Simulation summary

Q: What does r2SCAN give for grain-boundary diffusion of V along the (10-12)[1-210] symmetric tilt boundary of hcp Ru (remark: this method missed its lab check; may depend on the cell's width)?
A: The vanadium interstitial or interstitialcy migration barrier in the [10-1-1] direction is 2.08 eV.